DFT results

CH3CH(OH)CH2NCH2 adsorbed on δ-Ni2Si(100) (b < a < c setting) with Ni termination by rev-vdW-DF2 -> shortest adsorbate-to-substrate N–Ni bond distance 1.93 angstrom, shortest adsorbate-to-substrate O–Ni bond distance 2.10 angstrom, r_max(C–N), adsorbate-internal bonds 1.48 angstrom, r_max(C–C), adsorbate-internal bonds 1.53 angstrom, carbon–oxygen bond length in the adsorbate 1.45 angstrom
atomic N adsorbed on bare Ni(111), coverage 1.20 per nm² by rev-vdW-DF2 -> shortest N(adsorbate)-Ni(surface) bond length 1.75 angstrom